Calculated properties

When the gas-phase reaction AgEt → Ag + Et is calculated with a collision-limit estimate on CCSD(T)//PBE0-D3(BJ) (remark: not checked against measurements), the log10 of an upper bound on the high-pressure rate constant in s⁻¹ (200 °C) is -1.8, the log10 of an upper bound on the high-pressure rate constant in s⁻¹ (300 °C) is 1.4 and the log10 of an upper bound on the high-pressure rate constant in s⁻¹ (400 °C) is 3.7.
When an In atom (bonded to 6 O; 3.57 Å from the defect) at interstitial H (charge -1; as H on metal; nearest metals Zn at 1.7 Å, In at 1.8 Å, Ga at 3.0 Å, Zn at 3.0 Å and Ga at 3.5 Å) in InGaZnO4 quenched into the amorphous state at 270 K ps⁻¹ is calculated with LAK on r²SCAN geometries (remark: such values missed their lab check, which had only other elements; a learned potential made the glass; usually not the lowest form at this charge), the quadrupole coupling C_Q of ¹¹⁵In is 226 MHz.
We ran optB88-vdW//rev-vdW-DF2 on WI2* on W(110) (remark: the same calculation in rev-vdW-DF2 missed its lab check; a bond is so stretched that an adsorbate may be little more than its pieces; some starts fell apart, so it may be short-lived) and found that its formation energy (against W(s), HI(g) and H2(g)) is -3.46 eV.
We ran ωB97X-D3(BJ) on gaseous TeMeBr⁺ (doublet, cation of: bromo(methyl)tellurium) and found that its zero-point energy is 1.022 eV, its lowest harmonic wavenumber is 108 cm-1 and its highest harmonic wavenumber is 3194 cm-1.
We ran r²SCAN+rVV10 with spin–orbit coupling on substitutional C on the O site in freestanding BiOCl monolayer (remark: one charge is never the lowest in HSE06 (negative U); such values missed their lab check) and found that its transition level above valence band (+2/+1) is 2.06 eV, its transition level below conduction band (+2/+1) is 0.79 eV, its transition level relative to the vacuum level (+2/+1) is -5.68 eV, its transition level above valence band (+1/0) is 1.63 eV, its transition level below conduction band (+1/0) is 1.21 eV and its transition level relative to the vacuum level (+1/0) is -6.10 eV.
When the antiphase boundary on (110) in CoAl (cobalt monoaluminide) (space group No. 221) (with a shift of 1/2[1-11], after sliding sideways from the ideal structure, under 3% tensile strain along the plane's normal, counting the work against that constant stress) is calculated with PBEsol on r²SCAN geometries (remark: the same calculation in r2SCAN missed its lab check), the fault energy is 886 mJ/m².
We ran transition-state theory on ωB97M-V//r²SCAN+rVV10 on the reaction O-[C8H11O2Si]* + Hf(NMe2)4 → O-Hf(NMe2)3* + [C8H11O2Si]NMe2 (Hf(NMe2)4 = tetrakis(dimethylamido)hafnium) at a full inhibitor layer of trimethoxy(phenyl)silane (bound by SiPh(OMe)3 + H* → SiC8H11O2* + CH4O; 2.1 per nm²), less one molecule per cell, on amorphous SiO2 surface with an OH density of 4.1 nm⁻² (1.45 nm² cell, gas at 10 Pa) (remark: not checked against measurements; from a constrained structure, not a true saddle; one patch of a glass that a learned potential made; the reference layer relaxed to a lower form; the slab has a lower form; with estimated vibrations) and found that its log10 of the rate constant of the reaction from the adsorbed state in s⁻¹ (250 °C) is 1.5.
We ran transition-state theory on optB88-vdW//r²SCAN+rVV10 on the reaction [C2F3O2]* + Mo(CO)6 → [C2F3O2]Mo(CO)5* + CO at a full inhibitor layer of CF3COOH (bound by CF3COOH + OH* → C2O2F3* + H2O; 3.6 per nm²), less one molecule per cell, on amorphous Al2O3 surface with an OH density of 7.2 nm⁻² (1.11 nm² cell, gas at 10 Pa) (remark: not checked against measurements; one patch of a glass that a learned potential made; the slab has a lower form; with estimated vibrations) and found that its log10 of the net rate per site in s⁻¹, ignoring competing reactions (150 °C) is -5.2, its log10 of the net rate per site in s⁻¹, ignoring competing reactions (250 °C) is -3.5 and its log10 of the net rate per site in s⁻¹, ignoring competing reactions (350 °C) is -2.9.
When the aqueous cleavage of the Si-O bond of SiF3-OSiH3 (a cluster model of SiO2) by HCl (3 further explicit waters, etchant at 1 mol/L, its parts already together, associative path) is calculated with ωB97M-V/C-PCM//B3LYP-D4 (remark: this method missed its lab check; the change with temperature is unreliable), the log10 of the Eyring rate per bond in s⁻¹ (80 °C, 1 mol/L of preassociated etchant) is -1.6.
When the aqueous oxidation of the Si-Si bond of SiH-Si at a corner of a ten-atom cage cut from silicon and capped with H, as on a (111) face (a cluster model of silicon) by peracetic acid (3 further explicit waters, etchant at 1 mol/L, one-step oxidation) is calculated with ωB97M-V/SMD//B3LYP-D4 (remark: this method missed its lab check; the change with temperature is unreliable), the Gibbs energy barrier at 80 °C (largest rise from the reactants or any minimum reached first) is 131.3 kJ/mol and the log10 of the Eyring rate per bond in s⁻¹ (80 °C, 1 mol/L of etchant) is -6.6.
When the Pt_Si defect in 4H-carborundum (space group No. 186) (on the 2b site with 4 C neighbours at a mean 1.89 Å) is calculated with HSE06, the distance from the Pt atom to its nearest neighbour, C (charge -1) is 2.07 Å, the displacement of the Pt atom from the lattice site (charge -1) is 0.02 Å, the distance from the Pt atom to its nearest neighbour, C (charge -2) is 2.08 Å and the displacement of the Pt atom from the lattice site (charge -2) is 0.03 Å.
When SiCl2* → SiCl* + Cl* on Co/Si-terminated CoSi(100) is calculated with r²SCAN+rVV10//rev-vdW-DF2 (remark: the same calculation in rev-vdW-DF2 missed its lab check; the saddle has no imaginary mode on a rigid slab; the slab's lower magnetic state isn't used), the activation barrier from the adsorbed reactant is 0.23 eV and the energy of the transition state relative to the gas-phase reactant is -2.66 eV.
We ran ωB97M-V//ωB97X-D3(BJ) on the gas-phase dissociative ionization e⁻ + GaMe(NH2)2 → GaMe(NH2) + NH2⁺ + 2 e⁻ (remark: not checked against measurements) and found that its thermochemical threshold energy at 0 K is 14.99 eV.
When aqueous [CeCl2(OH)(H2O)5] (dodecahedral, doublet) is calculated with ωB97M-V/SMD//B3LYP-D4 with no outer waters, the HOMO energy is -8.494 eV, the LUMO energy (may be a diffuse state) is 0.368 eV, the continuum solvation energy is -211.0 kJ/mol and the dipole moment is 12.56 D.
We ran HSE06 on r²SCAN+rVV10 geometries on ZrO2 (polar orthorhombic, Pca2_1) co-doped with Al on 6.25% and Gd on 6.25% of cation sites, with charge-compensating vacancies on 3.12% of the O sublattice (stress-free, one quasi-random Zr28Al2Gd2O62 cell) (remark: not checked against measurements; a more distorted form of the stress-free polar phase is lower; 4f levels left out) and found that its computed band gap (counting any defect levels) is 4.90 eV.
We ran r²SCAN-D4//ωB97X-D3(BJ) on the gas-phase ion-pair formation e⁻ + CHF2CH2 → C2H3F⁺ + F⁻ + e⁻ (parent molecule: 2,2-difluoroethyl radical) (remark: not checked against measurements) and found that its thermochemical threshold energy at 0 K is 9.22 eV.